{"compound": "a bilayer of α-In2Se3-type Al2Se3 (fourfold side down) in AbBcA BaAcB stacking", "system": "sites lettered from the bottom, anions in capitals", "method": "optB86b-vdW", "remark": "not checked against measurements; rough, as the gap is nearly or fully closed", "valence band maximum relative to the vacuum above [eV]": -6.593, "conduction band minimum relative to the vacuum above [eV]": -6.503}
{"compound": "the gas-phase protolysis ZrCl4 + CH3CH(CH3)OH → Zr(CH3CH(CH3)O)Cl3 + HCl", "method": "ωB97X-D3(BJ)", "Zr-Cl distance (reacting bond in the first reactant) [Å]": 2.31, "Zr-Cl Mayer bond order (reacting bond in the first reactant)": 1.12, "Hirshfeld charge on the Zr in the first reactant [e]": 0.63, "H-O distance (reacting bond in the second reactant) [Å]": 0.96, "H-O Mayer bond order (reacting bond in the second reactant)": 0.98}
{"compound": "a-C:H (36 at.% H, C96H54)", "system": "reaction C=C + NH3 → C(NH2)-CH of one molecule with one C=C bond, at one 1.35 Å bond picked for a low transition state and for a low product, with the attacked C bonded to 1 H and 2 C, and the double bond's other C to 1 H and 2 C at angles of 118° and 126° to the bond", "method": "r2SCAN+rVV10", "remark": "the glass is a bond-switching model", "zero-point correction to the energy of the molecule beside the bond before it reacts (relative to the free gas and the empty glass) [eV]": 0.06, "zero-point correction to the transition-state energy (relative to the free gas and the empty glass) [eV]": -0.01, "zero-point correction to the reaction energy (from the free gas and the empty glass) [eV]": 0.16}
{"compound": "monoclinic (P21/c) Hf0.5Zr0.5O2 with Al on 6.25% of the cation sites, Gd on 6.25% of the cation sites and compensating vacancies on 3.12% of the O sites", "system": "stress-free, one quasi-random Hf14Zr14Al2Gd2O62 cell", "method": "r2SCAN+rVV10", "remark": "not checked against measurements; a more distorted form of the stress-free monoclinic phase is lower; 4f levels left out", "calculated band gap (counting any defect levels) [eV]": 4.24}
{"compound": "alpha-quartz silica", "space_group": "P3221", "system": "pair made of S incorporated on the O sublattice and the Na interstitial, in its lowest form at each charge", "method": "r²SCAN", "remark": "depends on the cell's size; not checked against measurements", "lowest principal value of the elastic dipole (positive if it expands the crystal) (charge -1, Fermi level at the valence band top) [eV]": 5.1, "middle principal value of the elastic dipole (positive if it expands the crystal) (charge -1, Fermi level at the valence band top) [eV]": 9.2, "highest principal value of the elastic dipole (positive if it expands the crystal) (charge -1, Fermi level at the valence band top) [eV]": 17.0}
{"compound": "pristine (110) face of RuO2", "system": "ordered monolayer of the phosphonic acid C8H19O3P (R-PO(OH)2 → RPO3H* + H*, R = octyl, H* on a surface anion), 5.1 molecules per nm², 2 per cell", "method": "r2SCAN+rVV10 on rev-vdW-DF2 geometries", "remark": "this kind of calculation missed its lab check; r2SCAN+rVV10's magnetism here may be an artefact; such changes were mostly too negative; not every molecule is bonded to the surface; protons moved, so the layer isn't quite the equation's product; without spin, though the layer may be magnetic", "change in work function on coating [eV]": -0.56}
{"compound": "the reaction Al(C2H5)3* → Al(C2H5)2* + C2H5* on Al-terminated D023-ZrAl3(110)", "method": "rev-vdW-DF2", "remark": "this method missed its lab check; it probably has a faster way to split; the saddle is mainly another motion than the bond's breaking; a reactant or product has no intact minimum; further bonds break past the saddle", "activation barrier from the adsorbed reactant [eV]": 0.05, "energy of the transition state relative to the gas-phase reactant [eV]": -1.32}
{"compound": "GaF3(01-12) at its fivefold site", "system": "reaction Ga* + F* + SiBr4(g) → GaBr* + SiFBr3(g) at a top Ga atom (originally bonded to 5 F), 2.01 nm² cell", "method": "rev-vdW-DF2//r2SCAN+rVV10", "remark": "not checked against measurements; a state may be metastable", "reaction energy of the ligand's uptake [eV]": -0.74}
{"compound": "antipolar Pbca ZrO2 (001) slab in vacuum (6 cation layers)", "system": "indexed on a 10.1 × 5.3 × 5.1 Å cell, bare, doped with 2 Al for Zr and 1 O vacancy per 53 Å² cell, dopants in the outermost cation layer", "method": "LDA on r2SCAN+rVV10 geometries", "remark": "the same calculation in r2SCAN+rVV10 missed its lab check; the doped film is only metastable with the dopants in the middle; includes a rearrangement of a face with the dopants in the middle", "segregation energy from the film's middle (negative if favorable) [eV per Al]": -1.330}
{"compound": "zinc blende ZnO with S on 8.33% of the anion sites", "system": "stress-free, Zn48O44S4 cell", "method": "HSE06 on r2SCAN+rVV10 geometries", "remark": "not checked against measurements", "highest filled level relative to the wurtzite phase's (aligned at the anions) [eV]": 0.19, "lowest empty level relative to the wurtzite phase's (aligned at the anions) [eV]": -0.13}
{"compound": "4H-silicon carbide", "system": "pair made of Mg incorporated on the Si sublattice and a Si-on-C antisite defect, on the quasi-cubic site of C and the quasi-cubic site of Si, net spin 2 μB at charge +2 and 1 μB at charge +1, in a metastable form at charge +1", "method": "r²SCAN", "remark": "one charge is never the lowest (negative U); it has rearranged away from the named sites; such values missed their lab check", "relaxation energy (charge +2, from the geometry of charge +1) [eV]": 0.35, "Huang Rhys factor (charge +2, from the geometry of charge +1)": 6.4, "effective phonon energy (charge +2, along the +2/+1 configuration coordinate) [meV]": 46, "relaxation energy (charge +1, from the geometry of charge +2) [eV]": 0.32, "Huang Rhys factor (charge +1, from the geometry of charge +2)": 5.9, "effective phonon energy (charge +1, along the +2/+1 configuration coordinate) [meV]": 45}
{"compound": "cubic zinc sulfide (ZnS)", "space_group": "F-43m", "system": "in tension along [100], other stresses relaxed", "method": "r²SCAN", "remark": "this method missed its lab check; in r2SCAN an instability sets in before the peak", "ideal tensile strength (first peak of the true stress) [GPa]": 32.2, "ratio of the ideal strength to the Young's modulus": 0.539}
{"compound": "elementary step CCHCHC* → CHCHC* + C* on Ni2Al3(10-11) with Al termination", "method": "harmonic transition-state theory on rev-vdW-DF2", "remark": "this method missed its lab check on barriers", "log10 of the forward rate constant in s⁻¹ (200 °C)": -2.2, "log10 of the forward rate constant in s⁻¹ (300 °C)": 0.4, "log10 of the forward rate constant in s⁻¹ (400 °C)": 2.3, "log10 of the backward rate constant in s⁻¹ (300 °C, per site at unit coverages)": -3.1}
{"compound": "amorphous phase of In-Ga-Zn-O with 1:4:1 cation stoichiometry", "system": "Zn atom (bonded to 5 O; 2.60 Å from the defect) at an O vacancy holding one H (charge +1; as H on metal; the missing O was bonded to 3 Ga and 1 Zn; nearest metals Ga at 1.8 Å, Ga at 2.0 Å, Ga at 2.4 Å, Zn at 2.6 Å and Ga at 3.6 Å)", "method": "HSE06 on r2SCAN geometries", "remark": "such values missed their lab check; a learned potential made the glass", "quadrupole coupling C_Q of ⁶⁷Zn [MHz]": -32.0}
{"compound": "gaseous NbMe3", "system": "name: trimethylniobium", "method": "G0W0@ωB97X-D3(BJ)//ωB97X-D3(BJ)", "remark": "not checked against measurements", "binding energy of occupied level 7 (counted from the highest, with levels of like energy grouped) [eV]": 13.8, "binding energy of occupied level 8 (counted from the highest, with levels of like energy grouped) [eV]": 21.4, "binding energy of occupied level 9 (counted from the highest, with levels of like energy grouped) [eV]": 39.0}
{"compound": "polar orthorhombic hafnium oxide", "space_group": "Pca21", "system": "pair made of Sr incorporated on the Hf sublattice and an O-site vacancy, charge +1, spin 1/2, on the O site with 3 Hf at a mean 2.10 Å, about C1 symmetry, nucleus: Hf with 7 O at 2.09 to 2.24 Å, 3.79 Å from the atom with the most spin", "method": "DD-PBE0 on HSE06 geometries", "remark": "this charge is never the stable one; the electron may be partly the host's own; the isotropic part lacks core polarization", "isotropic ¹⁷⁷Hf hyperfine coupling a [MHz]": -10.2, "axial ¹⁷⁷Hf hyperfine coupling b (A∥ = a + 2b) [MHz]": 1.12}
{"compound": "hydroxylated m-ZrO2(001) (7.5 bridging OH nm⁻²)", "system": "reaction O-H* + ZnEt2 → O-ZnEt* + C2H6 (first ligand exchange), 1.07 nm² cell", "method": "r2SCAN+rVV10", "highest occupied level of the slab (before the step, relative to vacuum) [eV]": -7.10, "lowest unoccupied level of the slab (before the step, relative to vacuum) [eV]": -2.70, "change in the cell's outward dipole (at the transition state, from the surface before the step) [e Å]": 0.04}
{"compound": "amorphous WO3", "system": "reaction W-O + NH3 → W-NH2 + H-O of one molecule with one W-O bond, at one 1.93 Å bond picked as typical, with the attacked W bonded to 6 O, and the leaving O to 2 W at an angle of 109° to the bond, in the product", "method": "r2SCAN+rVV10", "remark": "a learned potential made the glass; its cells are open ones, with large voids; the attacked bond doesn't fully break", "Bader charge of the attacked W [e]": 3.02, "Bader charge of the leaving O [e]": -1.22, "Bader charge of the molecule's N [e]": -1.20, "Bader charge of the transferred H [e]": 0.70}
{"compound": "indium substituting for aluminum near the interface of amorphous Al2O3 on amorphous InGa3Zn2O8", "system": "0.0 Å into the amorphous InGa3Zn2O8 from interface 2, at a site bonded to 4 O", "method": "HISS", "remark": "one site in one model; involves a charge at which the stack's own anions bond to each other; not converged with the cell's size; the same calculation in HSE06 missed its lab check", "effective correlation energy U (charge +1) [eV]": -0.30}
{"compound": "gallium nitride (GaN)", "system": "pair made of S incorporated on the N sublattice and a Ga-site vacancy, net spin 2 μB at charge 0 and 1 μB at charge -1", "method": "DD-r2SCAN", "remark": "such barriers missed their lab check, and real ones can be far lower", "Marcus capture barrier (electron capture at charge 0) [eV]": 0.59, "Marcus capture barrier (hole capture at charge -1) [eV]": 0.54}
{"compound": "an extra Ti atom in amorphous Ru50Zr50", "system": "relaxed from the largest voids, mean over sites", "method": "PBEsol on r2SCAN geometries", "remark": "the same calculation in r2SCAN missed its lab check; a learned potential made the glass; some hops end in hardly any well; single hops understate the barrier to diffusion", "barrier of the easiest single hop [eV]": 1.23}
{"compound": "bulk GaN (P63mc) in which hafnium occupies 6.25% of the gallium positions (impurity density 2.7×10²¹ cm⁻³)", "system": "periodic array of neutral dopants, at the undoped r2SCAN lattice, no spin-orbit coupling", "method": "r²SCAN", "remark": "the same calculation in HSE06 missed its lab check", "rise of the absorption edge (undoped host with as many electrons in rigid bands) [eV]": 2.209, "optical effective mass (undoped host with as many electrons in rigid bands) [m_e]": 0.638, "unscreened plasma energy (undoped host with as many electrons in rigid bands) [eV]": 2.44}
{"compound": "a shorted capacitor of tetragonal (P4mm) PbTiO3 (001) between Al(001) electrodes", "system": "16 cation planes thick, ending in TiO2 below and PbO above, fcc Al strained to fit the film, abrupt single-domain model, at the top electrode", "method": "PBEsol with a finer k-mesh on r2SCAN+rVV10 geometries", "remark": "the same calculation in r2SCAN+rVV10 missed its lab check; carriers spilled into the film in r2SCAN+rVV10, so barriers and fields reflect a pinned band edge, not the interface; an electrode reconstructed; sensitive to the k-mesh; includes any change in the interface's bonding", "change in the electron barrier on polarization switching (pointing away from the electrode minus toward it) [eV]": 0.02}
{"compound": "monoclinic IGZO (InGaZnO4)", "space_group": "P2/m", "system": "pair made of Li incorporated on the Zn sublattice and N incorporated on the O sublattice, with its cations ordered, on the O site with 2 Ga + 2 Zn neighbours at a mean 2.03 Å, net spin 1 μB at charge +3 and 2 μB at charge +2, in a metastable form at charge +3", "method": "DD-r2SCAN + one-dimensional multiphonon theory with HSE06 coupling", "remark": "it has rearranged away from the named sites; one charge is never the lowest (negative U); from an extrapolated curve; other routes probably dominate; such values missed their lab check badly, and real capture can be far faster", "direct multiphonon capture cross-section at 300 K (electron capture at charge +3) [cm²]": 5.8e-23}
{"compound": "aluminum nitride (AlN)", "system": "pair made of B incorporated on the Al sublattice and Zr incorporated on the Al sublattice, charge -1, spin 1, about Cs symmetry, nucleus: N with 3 Al at 1.83 to 1.85 Å and 1 Zr at 2.40 Å, 2.4 Å from the atom with the most spin", "method": "HSE", "remark": "sensitive to the k-mesh", "isotropic ¹⁴N hyperfine coupling a [MHz]": 3.04, "axial ¹⁴N hyperfine coupling b (A∥ = a + 2b) [MHz]": -0.84, "quadrupole coupling eQVzz/h of ¹⁴N [MHz]": 0.18, "field-gradient asymmetry η": 0.50, "net spin on the atom (in its Voronoi cell) [electrons]": 0.100, "net s spin on the atom (in its PAW sphere) [electrons]": 0.002}
{"compound": "a regular O atom (as a self-trapping site) near the interface of amorphous HfO2 on amorphous InGaZn4O7", "system": "3.6 Å into the amorphous HfO2 from interface 2, at a site bonded to 3 Hf, Fermi level at the VBM of amorphous InGaZn4O7", "method": "HSE", "remark": "one site in one model; not converged with the cell's size; not checked against measurements", "formation energy from the neutral site as built (charge +2) [eV]": -1.96}
{"compound": "hydroxylated MgO(111) at a bridging-OH coverage of 13.1 per nm²", "system": "band of the C-H stretch of CH3 bonded to N (the 3rd highest in wavenumber of 3 such; 6 modes per cell) at the reacting site after the step O-H* + Hf(NMe2)4 → O-Hf(NMe2)3* + HNMe2, 0.9 nm² cell", "method": "rev-vdW-DF2", "remark": "not checked against measurements; the product may have lower forms", "infrared intensity (per cell, field normal to the surface) [km/mol]": 10}
{"compound": "the reaction TaCp(CO)2* → Ta(CO)2* + (Cp)* on N-terminated ε-TaN(10-11)", "method": "harmonic transition-state theory on rev-vdW-DF2", "remark": "this method missed its lab check on barriers; a pose with a barely broken bond is lower; a much lower path may exist", "log10 of the forward rate constant in s⁻¹ (200 °C)": 2.1, "log10 of the forward rate constant in s⁻¹ (300 °C)": 4.1, "log10 of the forward rate constant in s⁻¹ (400 °C)": 5.4}
{"compound": "Cl-doped rutile GeO2 (P42/mnm) with 3.12% of the O sites substituted (2.2×10²¹ cm⁻³)", "system": "periodic array of neutral dopants, at the undoped r2SCAN lattice, no spin-orbit coupling", "method": "LAK on r2SCAN geometries", "remark": "the same calculation in HSE06 missed its lab check", "calculated change in the band gap (undoped host with as many electrons in jellium) [eV]": 0.006, "rise of the absorption edge (undoped host with as many electrons in jellium) [eV]": 1.858, "optical effective mass (undoped host with as many electrons in jellium) [m_e]": 0.551, "unscreened plasma energy (undoped host with as many electrons in jellium) [eV]": 2.37}
{"compound": "an extra Rh atom in amorphous Ge2As3Se5", "system": "mean over cells' lowest sites", "method": "r2SCAN+rVV10 on r2SCAN geometries", "remark": "not checked against measurements; a learned potential made the glass; the guest binds to a flaw of the glass in some cells; inside a band", "transition level above valence band (+3/+1) [eV]": -0.14}
{"compound": "am-Ga2O3", "system": "O atom (bonded to 3 Ga; 3.99 Å from the defect) at an O vacancy (charge +2; the missing O was bonded to 3 Ga; nearest metals Ga at 2.4 Å, Ga at 2.5 Å, Ga at 2.7 Å, Ga at 3.1 Å and Ga at 3.7 Å)", "method": "r²SCAN", "remark": "such values missed their lab check; a learned potential made the glass; includes a lasting rearrangement of the glass", "quadrupole coupling C_Q of ¹⁷O [MHz]": 5.05, "field-gradient asymmetry η": 0.43}
{"compound": "diamond cubic Si", "space_group": "Fd-3m", "system": "Bi on Si's site next to interstitial N, in its lowest form at each charge", "method": "r²SCAN", "remark": "one charge would lose its carrier to a band", "transition level above valence band (+2/+1) [eV]": -0.09, "pressure coefficient of the transition level's height above the valence band (+2/+1) [meV/GPa]": -1, "pressure coefficient of the transition level's depth below the conduction band (+2/+1) [meV/GPa]": -16}